First-principles data

DFT-r2SCAN run on BaH₄I₂O₁₀·2H₂O [C2/c] finished: energy separation ΔE to the next valence band = 0.00 eV
r2SCAN+U shifted to the HSE06 gap run on Cs2NiF5 [P4/mmm] finished: RI at 589 nm (polarization ⊥ c) = 1.56, c-axis refractive index at 589 nm = 1.51
DFT-r2SCAN run on K2Ru(SO4)2·6H2O [P21/c] finished: bandgap pressure coefficient αP = 56.9 meV/GPa, calculated band gap volume deformation potential = -1.66 eV, calculated volume deformation potential of the minimum direct band gap = -1.46 eV, inverse volume compressibility = 29.2 GPa
r2SCAN+U run on Y₂MnFeO₆ [P2₁/c] finished: single-crystal elastic constant C44 = 114 GPa, single-crystal elastic constant C55 = 88.7 GPa, single-crystal elastic constant C66 = 44.8 GPa, single-crystal elastic constant C15 = -9.9 GPa, single-crystal elastic constant C25 = 6.5 GPa, single-crystal elastic constant C35 = -10.9 GPa
r2SCAN shifted to the HSE06 gap run on Na3Ca3ReO8 [R-3m] finished: RI at 589 nm (polarization ⊥ c) = 2.09, c-axis refractive index at 589 nm = 2.01
DFT-r2SCAN run on V₂CrMn₅B₂ [P4/mbm] finished: net magnetization = 0.58 T, degree of spin polarisation at the Fermi energy = -32 %
DFT-r2SCAN run on CaLaAuIn [F4̄3m] finished: reflectivity at 450 nm = 58 %, reflectivity at 550 nm = 62 %, reflectivity at 633 nm = 60 %, reflectivity at 650 nm = 59 %
DFT-r2SCAN run on Ba₃In₂O₄S₂ [I4/mmm] finished: Pugh's ductility index (B/G) = 2.06, speed of longitudinal sound waves = 4.59 km s⁻¹, vt = 2.49 km s⁻¹, vm = 2.78 km s⁻¹, Debye temperature (ΘD) = 304 K, κ_min = 0.72 W/m·K
DFT-r2SCAN run on BiSc₂RuO₈ [Cmmm] finished: mean Ru spin magnetic moment including the spin polarization it induces = 1 μB
DFT-r2SCAN run on NaSrRhH₆ [F4̄3m] finished: Rh 4d orbital occupancy per atom = 8.4, band center ε_4d − E_VBM of occupied Rh states = -0.87 eV, H 1s orbital occupancy per atom = 1.3, band center ε_1s − E_VBM of occupied H states = -1.64 eV
DFT-r2SCAN run on RuCuGa₂ [P4/mmm] finished: ωp = 5.30 eV, root-mean-square Fermi velocity = 7.04 ×10⁵ m/s, electrical resistivity times electron MFP = 12.8 ×10⁻¹⁶ Ω m², minimum plasma frequency = 4.55 eV, largest principal plasma frequency = 5.64 eV, electrical resistivity times electron mean free path (ρ·λ) for transport along the best axis = 11.6 ×10⁻¹⁶ Ω m²
DFT-r2SCAN run on SrBi(BO3)2 [C2/c] finished: real relative permittivity (n² − k²) at 633 nm = 3.6, optical dielectric constant (imaginary part, 633 nm) = 0.96
DFT-r2SCAN run on Hf₃Fe₂Pd [P4/mmm] finished: Fermi-level density of states = 0.50 per eV per atom
GW (G₀W₀@r2SCAN) run on Sr(OH)₂·H₂O [Pmc2₁] finished: calculated VBM–CBM gap = 7.91 eV
DFT-r2SCAN run on CaAg₃Ge₂ [Immm] finished: Fermi-level density of states = 0.38 per eV per atom
DFT-HSE06 run on K₃CrS₄ [Fmm2] finished: calculated VBM–CBM gap = 0.78 eV
DFT-r2SCAN run on CaNi₅Zn₇ [Imm2] finished: bulk modulus = 121 GPa
DFT-r2SCAN run on Zr₂RhIr₃Si₄ [P4̄m2] finished: ε2^inter(3 eV) = 14, ε2^inter(5 eV) = 10
r2SCAN+rVV10 run on PdGeSe₃ [C2/m] finished: effective mass of electrons = 0.39 mₑ
DFT-r2SCAN run on Y₃Ag₄Si₄ [Immm] finished: L* = 70, colour parameter a* = 4, b* value = 3, chroma (C*ab) = 5
r2SCAN+rVV10 run on Zr2Se3S [Pmn21] finished: average Bader volume per Zr atom = 13.0 Å3, average Bader volume per Se atom = 32.2 Å3, average Bader volume per S atom = 29.4 Å3
r2SCAN+rVV10 shifted to the HSE06 gap run on K₃PmTb₂Te₆ [C2/m] finished: RI (λ = 589 nm, ⊥ ab plane) = 2.59, n (E ∥ b, λ = 589 nm) = 2.92, a-axis refractive index at 589 nm = 2.92
DFT-r2SCAN run on YPt₂Zn₉ [I4₁/amd] finished: electric field gradient Vzz at Y = -0.46 ×10²¹ V/m², EFG asymmetry (Y) = 0.00
DFT-r2SCAN run on Ba₂GaHP₄O₁₄ [P1̄] finished: Pugh's ductility index (B/G) = 2.01, speed of longitudinal sound waves = 5.15 km s⁻¹, vt = 2.82 km s⁻¹, vm = 3.14 km s⁻¹, Debye temperature (ΘD) = 401 K, κ_min = 1.1 W/m·K
DFT-r2SCAN run on NiCu₄Au₅ [P4/mmm] finished: absorption cross section per unit volume of a small sphere in water from 400 to 700 nm = 26 μm²/μm³, absorption cross section per unit volume of a small sphere in water from 700 to 1350 nm = 2.9 μm²/μm³
DFT-r2SCAN run on Ti8C3N2 [C2/m] finished: bare Drude plasma energy = 2.72 eV, lowest unscreened intraband plasma energy over electric-field directions = 2.14 eV, first (lowest) plasmon energy = 17.39 eV, solar absorptance of an opaque sample = 47 %, luminous transmittance T_lum for a 10 nm thin film = 28 %, hyperbolic window width = 0.00 eV
r2SCAN+rVV10 run on Rb2CoTe2 [Ibam] finished: average Bader volume per Rb atom = 31.2 Å3, average Bader volume per Co atom = 15.5 Å3, average Bader volume per Te atom = 53.7 Å3
DFT-r2SCAN run on Zr₁₀WSb₅ [I422] finished: ε2^inter(3 eV) = 12, ε2^inter(5 eV) = 11
DFT-r2SCAN run on La₄IrSi [P2₁/m] finished: La 5d orbital occupancy per atom = 2.2, lanthanum 5d band centre (filled states only, Fermi level at zero) = -1.78 eV, La 4f orbital occupancy per atom = 0.2, lanthanum 4f band centre (filled states only, Fermi level at zero) = -1.69 eV, Ir 5d orbital occupancy per atom = 7.9, iridium 5d band centre (filled states only, Fermi level at zero) = -2.81 eV
r2SCAN+U shifted to the HSE06 gap run on Fe₃B₇O₁₄ [Cc] finished: RI (λ = 589 nm, ⊥ ab plane) = 1.74, a-axis refractive index at 589 nm = 1.83, n (E ∥ b, λ = 589 nm) = 1.88
DFT-r2SCAN run on Mg₂Rh₂Zn₃ [C2/m] finished: average Bader volume per Mg atom = 5.8 Å3, average Bader volume per Rh atom = 24.3 Å3, average Bader volume per Zn atom = 14.2 Å3
DFT-r2SCAN run on TiTaWAl [P4mm] finished: single-crystal elastic constant C11 = 270 GPa, single-crystal elastic constant C12 = 154 GPa, single-crystal elastic constant C13 = 123 GPa, single-crystal elastic constant C33 = 260 GPa, single-crystal elastic constant C44 = 87.9 GPa, single-crystal elastic constant C66 = 85.9 GPa